Computed values

a-InGaZnO4, Ga atom (bonded to 5 O; 3.66 Å from the defect) at interstitial H (charge +1; as a hydroxyl; nearest metals Zn at 2.2 Å, In at 2.6 Å, Ga at 2.7 Å, In at 2.8 Å and Ga at 2.9 Å)
functional: LAK on r2SCAN geometries
remark: such values missed their lab check; a learned potential made the glass
⁷¹Ga QCC (C_Q): 18.5 MHz